First-principles data

indium selenide (In<sub>2</sub>Se<sub>3</sub>) in P2<sub>1</sub>/m, #11, non-spin-polarized
functional: r2SCAN+rVV10
calculated min. direct gap: 1.29 eV
expt.: In2Se3 (phase not stated): smallest direct gap = 1.42 eV (direct)

Al<sub>2</sub>B<sub>2</sub>N<sub>4</sub>OZn in P2<sub>1</sub>, #4
functional: r2SCAN
calculated min. direct gap: 3.51 eV